Calculated properties

We ran r2SCAN on Mg segregated at the Σ9 (114)[1-10] symmetric tilt grain boundary in fcc Ir (solute swapped for an Ir atom 0.9 Å from the plane of the boundary, one per 1.25 nm² of boundary area) (remark: this method missed its lab check) and found that its segregation energy relative to a substitutional site in bulk Ir (negative = favorable segregation) is -0.50 eV.